We ran DFT (r2SCAN) on a neutral O-site vacancy (4-fold site) in Hf2ZrTiO8 (I-42m) (24-atom host supercell) and found that its calculated widest gap near the Fermi level is 2.757 eV and its calculated gap between filled and empty levels is 0.780 eV.